Simulation summary

1. a-InGaZnO4 cooled at a rate of 270 × 10¹² K/s, O atom (bonded to 2 In and 1 Zn; to 1 In, 1 Ga and 1 Zn without the defect; 2.19 Å from the defect) at an O vacancy (charge +2; the missing O was bonded to 2 In and 1 Zn; nearest metals Zn at 2.0 Å, In at 2.0 Å, In at 2.6 Å, Ga at 3.1 Å and Ga at 3.2 Å): r2SCAN (remark: not checked against measurements; a learned potential made the glass; without the cell's charged background, about 0.2 eV higher per unit of positive charge; with the core hole its sign may differ) initial-state ΔBE(O 1s) vs. the O mean in the defect-free film -0.18 eV, O 1s binding energy shift without final-state effects, relative to the same atom in the absence of the defect 0.19 eV